According to mBJ, ordered Sc0.5In0.5N (space group C2/m) has a hole mass (harmonic mean over directions) of 0.803 m_e.